Simulation summary

Task: estimate the HSE06 result for an O vacancy near the interface of SiO2 on Si0.75Ge0.25(110) strained to Si (5.5 Å into the amorphous SiO2 from interface 2, at a site bonded to 2 Si) (remark: one site in one model; shallow levels aren't counted).
Answer: sole stable charge state within the Si₀.₇₅Ge₀.₂₅ band gap 0.00 e

Task: estimate the HSE06 result for a Si dangling bond (backed by one Ge, one O and one Si) with added SH near the interface of HfO2/SiO2 on Si0.75Ge0.25(001) strained to Si (0.6 Å into the Si0.75Ge0.25 from interface 1, the upper (001) face of Si0.75Ge0.25 against SiO2) (remark: one site in one model; shallow levels aren't counted; a lower structure may be missing).
Answer: sole stable charge state within the Si₀.₇₅Ge₀.₂₅ band gap 0.00 e